Computed values

[HSE06 on r2SCAN geometries] reduced-density amorphous InGaZnO4 (ρ = 4.75 g cm⁻³), O atom (of a hydroxyl; neighbours Ga at 1.89 Å (which has 4 O), In at 2.17 Å (5 O); H at 0.977 Å; 0.98 Å from the defect) at interstitial H (charge +1; as a hydroxyl; nearest metals Ga at 2.5 Å, Ga at 2.7 Å, In at 2.8 Å, Ga at 3.3 Å and Ga at 3.9 Å) (remark: such values missed their lab check; a learned potential made the glass; includes a lasting rearrangement of the glass; the sign means little, as η is near 1): NQCC C_Q for ¹⁷O = -5.80 MHz, quadrupolar asymmetry = 0.99